DFT results

Formula	Space group	System	Theory	Result
LaPd	Pnma, orthorhombic	-	optPBE-vdW	density of states within about 0.4 eV of the Fermi level 0.768 states/eV per atom
ScHfIrRh	F-43m, cubic	point defect Ag(Rh), 1 out of 8	DFT (PBEsol)	substitution energy 1.56 eV
TiAl3	R-3m	neutral Al vacancy (next to 9 Al and 3 Ti), 36-atom cell	hybrid DFT (HSE06)	density of states within about 0.4 eV of the Fermi level 0.420 states/eV per atom
Fe3B4	Immm, orthorhombic	(010) surface plane, 7.4 Å slab	hybrid DFT (HSE06)	density of states within about 0.2 eV of the Fermi level 0.157 states/eV per atom; spin polarisation near the Fermi level -14.85 %; largest spin moment on one atom 2.236 μB